Calculated properties

Within PET-MAD-S 1.6 (machine-learned potential), the (100) surface of WGeSi (I4mm) (9.9 Å film) is found to have a specific surface energy of 2.46 J m⁻².